* wurtzite ZnO with Al on 12.5% of the cation sites and compensating vacancies on 6.25% of the cation sites, stress-free, one quasi-random Zn39Al6O48 cell: r2SCAN+rVV10 mass per unit volume 5.267 g/cc, effective polar phonon frequency normal to the c axis 408 1/cm, effective polar phonon frequency along c 365 1/cm
* gaseous TaF4(OH), name: tetrafluoro(hydroxo)tantalum: r2SCAN-D4//ωB97X-D3(BJ) (remark: not checked against measurements) adiabatic ionization potential 11.40 eV, EA_vert 0.40 eV, EA (adiabatic) 0.81 eV, anion VDE 2.00 eV
* B in place of one Si atom in the top plane of the Si-terminated tetragonal MoSi2(112) surface, B relaxes off the site: RPBE on rescaled rev-vdW-DF2 geometries (remark: the same calculation in rev-vdW-DF2 missed its lab check on pure metals) substitution energy of B for Si (B referenced to gas-phase BH3 minus 3/2 H2, Si to solid Si) -0.26 eV, seg. energy (ref. like site at depth 4.4 Å, negative favors this site) -1.24 eV
* HfNi4P2 (P42/mnm), r2SCAN structure: LAK + Boltzmann transport with a constant mean free path (remark: the same calculation in r2SCAN missed its lab check) weak-field ordinary Hall coefficient at 295 K with the magnetic field along the a axis 0.704 ×10⁻¹⁰ m³/C, ordinary Hall coefficient R0 in the low-field limit (T = 295 K, H ∥ c, negative for electrons) 1.04 ×10⁻¹⁰ m³/C, direction-averaged ordinary low-field Hall coefficient RH at 295 K (negative for electrons) 0.815 ×10⁻¹⁰ m³/C
* gaseous AlCl(OH)2⁺, doublet, cation of: chlorodihydroxoaluminium: ωB97X-D3(BJ) Al–Cl interatomic distance 2.112 Å, shortest Al–O bond length (central atom to ligand) 1.615 Å, maximum centre-to-ligand Al–O distance 1.733 Å, θ_min(Cl–Al–O) 80 degrees, widest Cl–Al–O angle 137 degrees, ∠O–Al–O 143 degrees
* Cu(111) (clean surface), ordered monolayer of the alkyne C14H26 (R-C≡CH → RCC* + ½ H2, R = dodecyl), 4.55 molecules per nm², 1 per cell: rev-vdW-DF2 (remark: this kind of calculation missed its lab check; such changes were mostly too negative) work function shift ΔΦ on coating -2.02 eV
* V_O + H near the interface of a-Al2O3 on a-InGa3Zn2O8, 4.9 Å into the amorphous InGa3Zn2O8 from interface 1: hybrid DFT (HSE06) (remark: one site in one model; a lower structure may be missing; the passivant doesn't stay bonded at the defect; includes a wider rearrangement of the stack; its depth differs with its charge; not checked against measurements) defect passivation energy, H2 molecule reference, mid-gap Fermi level of amorphous InGa3Zn2O8 (negative = energy released) -1.92 eV
* Ge (Fd-3m) with P on 3.12% of the Ge sites (1.4×10²¹ cm⁻³), periodic array of neutral dopants, at the undoped r2SCAN lattice, no spin-orbit coupling, conduction band edge taken at L: TASK on r2SCAN geometries (remark: not checked against measurements) VBM shift upon doping, with host-core alignment -0.138 eV, spectral weight retained by the valence band edge 97 %, percentage contribution of phosphorus to the valence band maximum (VBM) 2.4 %, EC(doped) − EC(undoped) with the host cores aligned -0.185 eV, conduction-band-edge spectral weight after doping 95 %, CBM weight on P 4.7 %
* α-cristobalite SiO2(101) surface with a single-silanol density of 4.9 nm⁻², reaction O-Hf(MeCp)2(OMe)* + H → O-Hf(MeCp)2* + MeOH (ligand's removal by a hydrogen atom; following O-H* + Hf(MeCp)2Me(OMe) → O-Hf(MeCp)2(OMe)* + CH4; the grafted Hf is bonded to one O of the surface), 1.63 nm² cell: r2SCAN+rVV10 ZPE(separated products) − ZPE(separated reactants) 0.24 eV
* surface reaction SiF3I_ads → SiF3_ads + I_ads on NiSi(010) terminated by both Ni and Si atoms (axis convention b < a < c): optB88-vdW//rev-vdW-DF2 (remark: not checked against measurements) reaction energy with each species adsorbed separately -1.24 eV
* cubic carbon (C) (Fd-3m, no. 227), substitutional Se (SeC), neutral: HSE06 (partly with r2SCAN force constants) + T-matrix (remark: not checked against measurements; from a small supercell, whose images affect the defect strongly; rough, as an atom is too loosely held to be harmonic; rough, as it relaxed to another structure than r2SCAN's; that move may be an artifact of one k-point; rough, as its distortion may be an artifact of one k-point) phonon frequency at the scattering resonance 1.4 THz
* Ru(0001), with a quarter layer of O in hcp hollows (2×2), C atom (bonded to H, O and C) of intact adsorbed MeCHO, coverage 0.99 per nm²: r2SCAN+rVV10 C-H bond distance 1.10 Å, C-O bond distance 1.23 Å, C-C bond distance 1.48 Å, height relative to the topmost heavy atom of the surface before adsorption 1.8 Å
* 4H-silicon carbide, N-H pair (N_i–H_i), net spin 1 μB at charge +1 and 0 μB at charge 0: DD-r2SCAN mass-weighted atomic displacement between the relaxed +1 and 0 charge states 0.70 amu^½ Å, largest atom displacement on changing charge state, +1/0 0.06 Å
* triclinic Ge4Se3S (P-1, no. 2), substitutional Cl impurity at the S site (ClS), an ordered alloy: hybrid DFT (HSE06) minimum Cl–Ge interatomic distance in charge state +1 2.51 Å, chlorine displacement from the lattice site in the +1 charge state 0.16 Å
* Ag solute at the Σ5(210)[001] STGB in bcc Mo, one solute atom per 0.89 nm²: DFT (PBEsol) (remark: only its sign in r2SCAN was checked against measurements) ΔW_sep per solute atom (Rice-Wang), as-cleaved solute site, negative for embrittlement -0.41 eV
* hydroxylated monoclinic HfO2 (-111) facet with 2.3 terminal OH and 2.3 μ-OH groups per nm², Hf atom (in HfI3; bonded to 3 I, and to 3 O of the surface) of the adsorbed product of the step O-H* + HfI4 → O-HfI3* + HI, coverage 0.76 per nm²: HSE06 ΔSCF on r2SCAN+rVV10 geometries (remark: not checked against measurements; the product may have lower forms; less sure for a transition metal in a compound) Hf 4f7/2 binding energy shift relative to Hf bonded to 4 I in gas-phase HfI4 -1.65 eV